Calculated properties

With MACE-MPA-0 (machine-learned potential), we obtain for the titanium vanadium tungsten nitride TiVWN3 (P-6) (remark: without LO-TO splitting) a highest Γ-point phonon frequency of 565 1/cm.

Calculations on the barium cobalt sulfide Ba2Co3S5 (Cmmm) with PBEsol (remark: not the ground state; doubtful: it relaxed to a cell whose proportions differ from the given one's by over 8%) yield a net magnetic moment μ of 0.41 Bohr magnetons per atom.

With r2SCAN+SOC, we obtain for Ta3Ag2 (Fmmm) an average volume per atom of 17.5 Å³ per atom.

Calculations on Lu4O4H3F (Pm) with SevenNet-l3i5 (machine-learned potential) yield a polycrystalline shear modulus in the Voigt-Reuss-Hill approximation of 53.67 GPa, an E_Hill of 141.2 GPa, a highest zone-center phonon frequency of the computed cell of 1220 1/cm, an excess enthalpy over a mechanical mixture of R-3m LuOH and R-3m LuOF of 12.08 meV/atom, a VRH Poisson's ratio of 0.315 and a longitudinal sound velocity vl (polycrystalline) of 4.684 km s⁻¹.